Calculated properties

a free-standing (111) film of 5 cation layers cut from monoclinic (P21/c) ZrO2 (with 1 NH3 taken up on each face per 49 Å² cell) was studied in one-shot HSE06 on r2SCAN+rVV10 orbitals and geometries (remark: not checked against measurements; sensitive to the arrangement of H), where its change in ionisation energy from the bare film (from the bulk band edge, mean of both faces) equals -1.14 eV.
one Ti adatom on freestanding monolayer h-BN with a single V_B, in-plane lattice expanded by 6% biaxially was studied in rev-vdW-DF2 on r2SCAN+rVV10 geometries (remark: the same calculation in r2SCAN+rVV10 missed its lab check), where its binding energy (at its deepest site, against the free atom, positive if bound) equals 12.44 eV and its energy relative to the free atom (at the transition state for passing through) equals -12.18 eV.
Within RPBE ΔSCF on r2SCAN+rVV10 geometries, a C atom (in C3H5O; bonded to O and C, and to Si and Ni of the surface) of reacted EtCOOH (split into C3H5O (on Ni and Si) and OH (on Si)) on bare, unpassivated NiSi(010) (space group No. 62, Pnma setting, b shortest) (adsorption density 0.89 nm⁻²) (remark: its lab check passed, but had no case like this; the thin slab distorts; the surface is metastable, as it has a lower form; other products may be lower) is found to have a core-level C 1s binding energy (from the Fermi level, calibrated to one measured line) of 284.28 eV.
Ga-site Al with added H close to the a-Al2O3/a-InGa3Zn2O8 interface (depth in a-InGa3Zn2O8 = 2.1 Å, relative to interface 1) was studied in r2SCAN (remark: one site in one model; not checked against measurements), where its binding energy (positive if bound) relative to a free H atom (Fermi level at the VBM of amorphous InGa3Zn2O8) equals 4.67 eV, its binding energy (positive if bound) relative to a free H atom (Fermi level at mid-gap of amorphous InGa3Zn2O8) equals 3.81 eV and its binding energy (positive if bound) relative to a free H atom (Fermi level at the CBM of amorphous InGa3Zn2O8) equals 2.96 eV.
Within r2SCAN, an O vacancy holding one H in amorphous Ga-Zn oxide (Ga:Zn = 5:1) (charge +1, with H bonded to Ga at 1.66 Å, Ga at 1.73 Å, and 2.72 Å from the nearest O) (remark: a learned potential made the glass; this method's wavenumbers just missed their lab check) is found to have a highest harmonic wavenumber of H of 1788 cm-1 and a Bader charge of H of -0.47 e.
An In atom (bonded to 6 O at 2.11 to 2.59 Å) in amorphous 1:1:4 indium-gallium-zinc oxide (quenched, defect-free, sample ID 2) was studied in HSE06 on r2SCAN geometries (remark: such values missed their lab check, which had only other elements; a learned potential made the glass), where its quadrupole coupling C_Q of ¹¹⁵In equals 247 MHz.
polar orthorhombic (Pca21) ZrO2 with Ca on 3.12% of the cation sites and Ta on 6.25% of the cation sites (stress-free, Zr29Ta2CaO64 SQS supercell, one configuration) was studied in r2SCAN+rVV10, where its mean Born effective charge of Ta equals 6.30 e, its mean Born effective charge of Zr equals 5.38 e, its mean Born effective charge of Ca equals 2.58 e and its mean Born effective charge of O equals -2.67 e.
The reaction SiMe3Cl → SiMe3* + Cl* (SiMe3Cl = chlorotrimethylsilane) on amorphous HfO2 with 6.7 OH/nm² (supercell area 1.19 nm², p_gas = 10 Pa) was studied in transition-state theory on ωB97M-V//r2SCAN+rVV10 (remark: r2SCAN+rVV10 missed its lab check on sticking probabilities; a lower path may exist; one patch of a glass that a learned potential made; the product can fall back, so it assumes a further step that takes 1 s; with estimated vibrations), where its log10 of the net rate per site in s⁻¹, ignoring competing reactions (150 °C) equals -2.1, its log10 of the net rate per site in s⁻¹, ignoring competing reactions (250 °C) equals -1.9, its log10 of the net rate per site in s⁻¹, ignoring competing reactions (350 °C) equals -1.8 and its log10 of the net rate per site in s⁻¹, ignoring competing reactions (450 °C) equals -2.8.
A Ga atom (with a share of the trapped electrons; neighbours O at 1.87, 1.89 and 1.94 Å; nearest metal In at 2.65 Å; 4.68 Å from the defect) at interstitial H (charge -1; as a hydroxyl; nearest metals Ga at 2.3 Å, In at 2.5 Å, In at 2.7 Å, In at 2.9 Å and Zn at 3.2 Å) in amorphous In-Ga-Zn oxide (In:Ga:Zn = 2:2:1) was studied in r2SCAN (remark: not checked against measurements; a learned potential made the glass; metals trap two of the electrons, and in HSE06 such forms are almost never as stable as charge +1; without the cell's charged background, about 0.2 eV higher per unit of positive charge; with the core hole its sign may differ), where its initial-state Ga 1s binding-energy shift (relative to its element's mean in the defect-free film) equals 0.11 eV and its initial-state Ga 1s binding-energy shift (relative to the same atom without the defect) equals -0.30 eV.
HfCl4 adsorbed on a full inhibitor layer of thiophene (bound by thiophene → C4H4S*; 2.5 per nm²), less one molecule per cell, on bare (0001) face of ruthenium (supercell area of 1.57 nm²) was studied in rev-vdW-DF2//r2SCAN+rVV10 (remark: not checked against measurements), where its molecular adsorption energy (negative if bound) equals -1.43 eV.
Within r2SCAN-D4//ωB97X-D3(BJ), the silyl-transfer reaction Al(CH3)2Cl + SiH2Cl2 → Al(SiHCl2)(CH3)2 + HCl in the gas phase (remark: not checked against measurements) is found to have a reaction enthalpy at 298 K of 168.8 kJ/mol.
Bi_Ge-V_Ge in α-germanium (overall spin moment 2 μB when the defect charge is -1, 1 μB when it is -2) was studied in r2SCAN (remark: the spin is unsure; depends on the cell's size; such barriers missed their lab check, and real ones can be far lower), where its Marcus capture barrier (electron capture at charge -1) equals 0.30 eV and its Marcus capture barrier (hole capture at charge -2) equals 0.54 eV.
Within LAK ΔSCF on r2SCAN geometries, the O atom (of those within 4 Å) whose 1s level changes most at an O vacancy holding one H (charge +1) in amorphous 2:1:1 indium-gallium-zinc oxide (remark: not checked against measurements; a learned potential made the glass; some sites include a lasting rearrangement of the glass) is found to have a scatter (1σ) of the core-level O 1s binding-energy shift (over 20 sites) of 0.37 eV.
Within PBEsol on HSE06 geometries, a Sc_i center in diamond cubic silicon in Fd-3m (charge +1, spin 1, about C3v symmetry, nucleus: Si with 4 Si at 2.35 to 2.36 Å, 5.97 Å from the atom with the most spin, mean of 3 alike) (remark: the ground state is unsure) is found to have a net spin on the atom (in its Voronoi cell) of 0.007 electrons.
the gas-phase dissociation MgI(OH)⁻ → Mg(OH) + I⁻ was studied in ωB97M-V//ωB97X-D3(BJ) (remark: not checked against measurements), where its dissociation energy at 0 K equals 1.26 eV.
the gas-phase reaction Rh(C2H4)2(acac) → Rh(C2H4)2 + acac (acac: acetylacetonate) was studied in r2SCAN-D4//PBE0-D3(BJ) (remark: not checked against measurements), where its reaction enthalpy at 298 K equals 374.9 kJ/mol.
the gas-phase electron–AsFBr2 collision process yielding the AsBr2⁺ fragment ion, a neutral F atom and 2 free electrons was studied in r2SCAN-D4//ωB97X-D3(BJ) (remark: not checked against measurements), where its thermochemical threshold energy at 0 K equals 12.81 eV.
Within HSE06, a vacant N site near the interface of Si3N4 on both polar faces of Al0.25Ga0.75N (depth 3.3 Å in Al0.25Ga0.75N, interface 2 = N-polar (000-1) Al0.25Ga0.75N meeting Si3N4, 1 Al + 3 Ga nearest neighbours) (remark: one site in one model; a metastable level; this method missed its lab check) is found to have a vertical level above valence band of Al0.25Ga0.75N (charge +2 to +1) of 1.88 eV, a relaxation energy after the vertical transition (charge +2 to +1) of 1.05 eV and a mass-weighted displacement ΔQ between the charge states (+2/+1) of 4.0 amu^½ Å.
Within ωB97M-V//ωB97X-D3(BJ), gaseous NbFCl (name: chlorofluoroniobium) is found to have a ground-state spin multiplicity of 4.
H2S adsorbed on hydroxylated wurtzite ZnO(10-10), with 3.0 terminal OH, 3.0 bridging OH and 3.0 H2O per nm² (coverage 0.75 per nm², intact) was studied in RPA@PBEsol//r2SCAN+rVV10 (remark: not checked against measurements; at best metastable, as a reacted form is lower in r2SCAN+rVV10), where its adsorption energy (negative if bound) equals -0.21 eV.
the transition state of the gas-phase abstraction Ru(dmbd)(CO)3 + OH → Ru(CH3C(CH2)C(CH2)CH2)(CO)3 + H2O (doublet path; dmbd: 2,3-dimethylbutadiene) was studied in ωB97X-D3(BJ), where its C-H distance (breaking bond) equals 1.19 Å, its C-H Mayer bond order (breaking bond) equals 0.73, its O-H distance (forming bond) equals 1.38 Å and its O-H Mayer bond order (forming bond) equals 0.32.
the third transition state in the aqueous cleavage of the Si-O bond of Si(NHSiH3)2(OH)-OSiH3 (a cluster model of silicon oxynitride) by HF with H3O⁺ (3 further explicit waters, etchant at 1 mol/L, its parts already together, associative path; at this point: Si-O forms) was studied in ωB97M-V/SMD//B3LYP-D4, where its Si-O Wiberg bond order (bond to the leaving group) equals 0.67, its intrinsic atomic orbital charge on the central Si equals 1.85 e, its intrinsic atomic orbital charge on the leaving O equals -1.02 e and its Si-O Wiberg bond order (forming bond) equals 0.09.
Within ωB97M-V//PBE0-D3(BJ), the gas-phase reaction SiF3Cl → SiF3 + Cl is found to have a bond dissociation enthalpy at 298 K of 497.4 kJ/mol, a Gibbs energy of reaction at 298 K and 1 bar of 455 kJ/mol, a Gibbs energy of reaction at 500 K and 1 bar of 427 kJ/mol and a Gibbs energy of reaction at 700 K and 1 bar of 398 kJ/mol.
Within r2SCAN + Boltzmann transport with a constant mean free path, Heusler PbPd2Y (geometry optimized at the r²SCAN level) (remark: this method missed its lab check; the lattice has imaginary phonons at 295 K in one or more functionals) is found to have an ordinary weak-field Hall coefficient at 295 K (negative if electron-like) of 2.71 ×10⁻¹⁰ m³/C.
Within ωB97M-V//ωB97X-D3(BJ), gaseous Mo(CO)2(CNMe) (name: dicarbonyl(methyl isocyanide)molybdenum) is found to have a vertical ionization energy of 6.88 eV.
Within rev-vdW-DF2, Ru(chd) adsorbed on Al-terminated RuAl(100) precovered with 9.3 Al per nm² (1.07 nm² cell, chd: 1,3-cyclohexadiene) is found to have a net Bader charge on the adsorbate of -2.66 e, a work function change on adsorption of -0.39 eV and a highest harmonic wavenumber of the adsorbate of 3090 cm-1.
gaseous PF5 (name: phosphorus pentafluoride) was studied in ωB97X-D3(BJ), where its Hirshfeld charge on the P atom equals 0.61 e, its least positive Hirshfeld charge on one F atom equals -0.16 e and its most positive Hirshfeld charge on one F atom equals -0.10 e.
The reaction HfI4 → HfI3* + I* on bare cubic TaN(100), distorted (supercell area of 1.54 nm²) was studied in rev-vdW-DF2//r2SCAN+rVV10 (remark: not checked against measurements; a structure isn't fully relaxed; its electronic state is in doubt; the ideal slab's distortion is peculiar to this cell; the product is barely a minimum), where its reaction energy (from the separated reactants to the adsorbed products) equals -3.36 eV.
Within r2SCAN+rVV10, sphalerite-structure AlN:(Mg,Ti) with 12.5 at.% Mg and 12.5 at.% Ti relative to all cations (stress-free, Al36Mg6Ti6N48 SQS supercell, one configuration) is found to have an effective coordination number of N of 3.9 and a mean bond length of N of 1.911 Å.
Within r2SCAN+rVV10, wurtzite AlN with Cr on 4.17% of the cation sites (stress-free, one quasi-random Al46Cr2N48 cell) is found to have an effective coordination number of Al of 4.0, a mean bond length of Al of 1.890 Å, an effective coordination number of Cr of 4.0, a mean bond length of Cr of 1.966 Å, an effective coordination number of N of 4.0 and a mean bond length of N of 1.892 Å.
Within binary-encounter-Bethe (BEB) theory on Hartree-Fock orbitals with an ωB97M-V threshold, gaseous TiMeCl (name: chloro(methyl)titanium) (remark: not checked against measurements; Hartree-Fock's electronic state may differ from DFT's) is found to have a peak total electron-impact ionization cross section of 10.3 Å² and an electron energy at the peak of the ionization cross section of 70 eV.
Within r2SCAN+rVV10, the etch step (*N)2(*NH)GeF + H2O(g) → (*N)2GeF(OH)···*NH2 (H2O adding across the Ge-N back bond (to *NH); Ge in place of the reacting Si atom) on β-phase Si3N4 (0001) surface functionalized with NH2 at 6.0 groups/nm² and NH at 6.0 groups/nm² (in-plane cell area of 1.50 nm²) (remark: charges from the smooth valence density) is found to have a total Bader charge of the atoms that came from the gas (at the transition state) of -0.07 e and a total Bader charge of the atoms that came from the gas (with the products adsorbed) of -0.14 e.